crystal	space group	method	energy of formation [eV/atom]
NiSb2Te5	C2/m, no. 12	r²SCAN+rVV10	-0.12